Simulation summary

compound & theory & remark & result \\
\hline
Ge$_{0.875}$Sn$_{0.125}$–Si$_{0.3125}$Ge$_{0.6875}$ heterointerface, (001) orientation, at the in-plane lattice constant of Si$_{0.59}$Ge$_{0.41}$ & HSE06+SOC & - & valence-band offset (Ge$_{0.875}$Sn$_{0.125}$ minus Si$_{0.3125}$Ge$_{0.6875}$) 0.585 eV; calculated bandgap of Si$_{0.3125}$Ge$_{0.6875}$ 0.847 eV \\
β-Al$_{0.5}$Ga$_{1.5}$O$_{3}$–β-Al$_{1.25}$Ga$_{0.75}$O$_{3}$ heterointerface, (010) orientation, at the in-plane lattice constant of β-Ga$_{2}$O$_{3}$ & a dielectric-dependent hybrid+SOC & this method failed a lab check: barrier for holes & valence-band offset (β-Al$_{0.5}$Ga$_{1.5}$O$_{3}$ minus β-Al$_{1.25}$Ga$_{0.75}$O$_{3}$) 0.132 eV \\
NaSbO$_{3}$–BiAlO$_{3}$ heterointerface, (001) orientation, at the in-plane lattice constant of CaTiO$_{3}$ & a dielectric-dependent hybrid+SOC & - & valence-band offset (NaSbO$_{3}$ minus BiAlO$_{3}$) -1.82 eV; calculated bandgap of NaSbO$_{3}$ 3.93 eV; calculated bandgap of BiAlO$_{3}$ 2.74 eV \\
β-Al0.5Ga1.5O3/β-AlGaO3 on β-Al0.5Ga1.5O3(010) & a dielectric-dependent hybrid+SOC & this method failed a lab check: barrier for holes & valence-band offset (β-Al$_{0.5}$Ga$_{1.5}$O$_{3}$ minus β-AlGaO$_{3}$) 0.0611 eV \\
La$_{0.5}$Bi$_{0.5}$GaO$_{3}$–NaSbO$_{3}$ heterointerface, (001) orientation, at the in-plane lattice constant of La$_{0.5}$Y$_{0.5}$GaO$_{3}$ & a dielectric-dependent hybrid+SOC & - & valence-band offset (La$_{0.5}$Bi$_{0.5}$GaO$_{3}$ minus NaSbO$_{3}$) 1.47 eV; calculated bandgap of La$_{0.5}$Bi$_{0.5}$GaO$_{3}$ 3.99 eV; calculated bandgap of NaSbO$_{3}$ 3.75 eV \\
In0.3125Al0.4375Ga0.25N/AlN on Al0.1875Ga0.8125N(0001) & HSE06+SOC & this method failed a lab check: barrier for holes & valence-band offset (In$_{0.3125}$Al$_{0.4375}$Ga$_{0.25}$N minus AlN) 0.687 eV \\
LaYO3/BaZrO3 on LaYO3(001) & a dielectric-dependent hybrid+SOC & - & valence-band offset (LaYO$_{3}$ minus BaZrO$_{3}$) 0.158 eV; calculated bandgap of LaYO$_{3}$ 6.86 eV; calculated bandgap of BaZrO$_{3}$ 5.10 eV \\
PbTiO$_{3}$–CaSnO$_{3}$ heterointerface, (001) orientation, at the in-plane lattice constant of AgNbO$_{3}$ & a dielectric-dependent hybrid+SOC & - & valence-band offset (PbTiO$_{3}$ minus CaSnO$_{3}$) 1.87 eV; calculated bandgap of PbTiO$_{3}$ 2.46 eV; calculated bandgap of CaSnO$_{3}$ 5.10 eV \\
Al$_{0.625}$Ga$_{0.375}$N–In$_{0.0625}$Al$_{0.9375}$N heterointerface, (0001) orientation, at the in-plane lattice constant of AlN & HSE06+SOC & this method failed a lab check: barrier for holes & valence-band offset (Al$_{0.625}$Ga$_{0.375}$N minus In$_{0.0625}$Al$_{0.9375}$N) 0.108 eV \\